Calculated properties

Calculations on P substituting for Si at the tetragonal MoSi2(110)/Ti-terminated TiN(111) coincidence interface (one solute atom per 0.71 nm², with TiN strained 0.9% and 0.6% to fit a 4:9 surface-cell match at 0.1° rotation) with PBEsol (remark: the same calculation in r2SCAN missed its lab check; an idealized interface, with no sites tried inside the TiN; the conductor would break within itself first) yield a Rice-Wang strengthening energy per solute atom (positive = strengthening, negative = embrittling), solute remaining on the TiN surface of -0.19 eV.